DFT results

TaW (Cmmm); MACE-MPA-0 (machine-learned potential); mean atomic volume: 17.0 Å3/atom